{"formula": "Co3CdN", "sg": "Pm-3m", "case": "O substituting for N, 12.5% O", "xc": "optB88-vdW", "DOS within ~0.4 eV of EF [states/eV per atom]": 1.020, "spin polarisation near the Fermi level [%]": -39.97, "total spin magnetic moment of the cell [Bohr magnetons]": 23.73, "maximum atom-resolved spin moment [Bohr magnetons]": 1.055}
{"formula": "WAs2 (tungsten diarsenide)", "sg": "No. 12", "case": "tungsten-site tantalum, 25% Ta", "xc": "DFT (r2SCAN)", "DOS within ~0.4 eV of EF [states/eV per atom]": 0.415}
{"formula": "BaCu2P4", "sg": "Fddd", "case": "As substituting for P, 1 in 24", "xc": "DFT-PBEsol", "DOS within ~0.4 eV of EF [states/eV per atom]": 0.186}
{"formula": "Ca2Pt3AlGe4", "sg": "No. 115", "case": "neutral vacancy on the calcium sublattice, 30-atom cell", "xc": "DFT (r2SCAN)", "DOS within ~0.4 eV of EF [states/eV per atom]": 0.431}
{"formula": "Au3Cu13", "sg": "No. 38", "case": "gold-site silver (next to 2 Au and 10 Cu), 1 in 6", "xc": "r2SCAN+SOC", "DOS within ~0.4 eV of EF [states/eV per atom]": 0.282}
{"formula": "NbSiSe", "sg": "No. 129", "case": "silicon-site arsenic, 1 in 8", "xc": "rVV10", "DOS within ~0.4 eV of EF [states/eV per atom]": 0.451}
{"formula": "Cu5ZnO8", "sg": "F-43m", "case": "neutral Zn-on-Cu antisite (6-fold site), 28-atom cell", "xc": "r2SCAN+D4", "DOS within ~0.4 eV of EF [states/eV per atom]": 0.353, "spin polarisation near the Fermi level [%]": 59.66, "total spin magnetic moment of the cell [Bohr magnetons]": 11.01, "maximum atom-resolved spin moment [Bohr magnetons]": 0.970}
{"formula": "Ba3CaPd", "sg": "No. 166", "xc": "DFT (r2SCAN)", "DOS within ~0.4 eV of EF [states/eV per atom]": 0.854}
{"formula": "SrAuN", "sg": "No. 129", "xc": "DFT-PBEsol", "DOS within ~0.4 eV of EF [states/eV per atom]": 0.752}
{"formula": "Ti5Si3 (pentatitanium trisilicide)", "sg": "No. 140", "case": "silicon-site tin (10-fold site), 1 in 12", "xc": "DFT-PBEsol", "DOS within ~0.4 eV of EF [states/eV per atom]": 1.045}
{"formula": "WPt2", "sg": "No. 71", "case": "tungsten-site magnesium, 1 in 9", "xc": "DFT-PBEsol", "DOS within ~0.4 eV of EF [states/eV per atom]": 0.520}
{"formula": "SrNiSn3", "sg": "No. 107", "case": "strontium-site potassium, 1 in 5", "xc": "hybrid DFT (HSE06)", "DOS within ~0.4 eV of EF [states/eV per atom]": 0.300}
{"formula": "CdSn4Te5", "sg": "No. 87", "xc": "hybrid DFT (HSE06)", "remark": "doubtful", "DOS within ~0.4 eV of EF [states/eV per atom]": 0.131}
{"formula": "SrIrCoO6", "sg": "No. 149", "case": "neutral hydrogen at an interstitial site, 27-atom cell", "xc": "optPBE-vdW", "DOS within ~0.4 eV of EF [states/eV per atom]": 0.661, "spin polarisation near the Fermi level [%]": -0.59, "total spin magnetic moment of the cell [Bohr magnetons]": 1.095, "maximum atom-resolved spin moment [Bohr magnetons]": 0.392}
{"formula": "W2TiMoSe8", "sg": "No. 25", "case": "selenium-site tellurium (next to 1 Ti and 2 W), 1 in 16", "xc": "optB88-vdW", "remark": "doubtful: the average over energy may be far from the value at the Fermi level itself, and can even change the other way", "DOS within ~0.4 eV of EF [states/eV per atom]": 0.332}
{"formula": "Zr3RuAl3Ge2", "sg": "P31m", "case": "Ga substituting for Ge, 1 in 6", "xc": "hybrid DFT (HSE06)", "DOS within ~0.4 eV of EF [states/eV per atom]": 0.383}
{"formula": "IrS2 (iridium disulphide)", "sg": "No. 205", "xc": "DFT-PBEsol", "DOS within ~0.4 eV of EF [states/eV per atom]": 0.669}
{"formula": "PdNiGe", "sg": "P4/nmm", "xc": "optB88-vdW", "DOS within ~0.4 eV of EF [states/eV per atom]": 0.233}
{"formula": "Ga3AlN3As", "sg": "Cm", "case": "neutral F interstitial, 32-atom cell", "xc": "DFT (r2SCAN)", "DOS within ~0.4 eV of EF [states/eV per atom]": 0.051}
{"formula": "WSnS2Te2", "sg": "No. 1", "xc": "r2SCAN+D3(BJ)", "DOS within ~0.4 eV of EF [states/eV per atom]": 0.289}
{"formula": "MgPt2Ga", "sg": "P63/mmc", "xc": "DFT-PBEsol", "DOS within ~0.4 eV of EF [states/eV per atom]": 0.395}
{"formula": "Ba3Cd4Au4", "sg": "No. 71", "xc": "DFT (r2SCAN)", "DOS within ~0.4 eV of EF [states/eV per atom]": 0.488}
{"formula": "RuNiGaAl", "sg": "No. 47", "case": "neutral vacancy on the gallium sublattice, 32-atom cell", "xc": "DFT (r2SCAN)", "DOS within ~0.4 eV of EF [states/eV per atom]": 0.247}
{"formula": "Zr2TaSe5Te", "sg": "No. 1", "case": "neutral interstitial tantalum, 36-atom cell", "xc": "rev-vdW-DF2", "DOS within ~0.4 eV of EF [states/eV per atom]": 0.438}
{"formula": "YRh2Sn", "sg": "P63/mmc", "xc": "DFT-PBEsol", "DOS within ~0.4 eV of EF [states/eV per atom]": 0.752}
{"formula": "Mg4LaCu", "sg": "No. 189", "case": "neutral magnesium-on-lanthanum antisite defect, 54-atom cell", "xc": "DFT-PBEsol", "DOS within ~0.4 eV of EF [states/eV per atom]": 0.620}
{"formula": "Ta2Nb4C3N3", "sg": "No. 164", "case": "neutral vacancy on the niobium sublattice (site 1 of 2), 48-atom cell", "xc": "DFT (r2SCAN)", "DOS within ~0.4 eV of EF [states/eV per atom]": 0.288}
{"formula": "Pd3AgCu2", "sg": "No. 123", "case": "neutral vacancy on the silver sublattice, 24-atom cell", "xc": "rev-vdW-DF2", "remark": "doubtful", "DOS within ~0.4 eV of EF [states/eV per atom]": 1.208}
{"formula": "AlB2-type ZrB2", "sg": "P6/mmm", "case": "Cu substituting for Zr, 25% Cu", "xc": "hybrid DFT (HSE06)", "DOS within ~0.4 eV of EF [states/eV per atom]": 0.185}
{"formula": "Sr2Rh4ZnSn3", "sg": "P-4m2", "case": "Al substituting for Sn (5-fold site), 8.33% Al", "xc": "DFT-PBEsol", "DOS within ~0.4 eV of EF [states/eV per atom]": 0.459}
{"formula": "HfTaS2Se2", "sg": "P3m1", "case": "Cl substituting for S (next to 3 Hf), 1 in 8", "xc": "rVV10", "DOS within ~0.4 eV of EF [states/eV per atom]": 0.439}
{"formula": "Sc2SbSe", "sg": "No. 62", "case": "antimony-site tin, 1 in 8", "xc": "DFT-PBEsol", "DOS within ~0.4 eV of EF [states/eV per atom]": 0.487}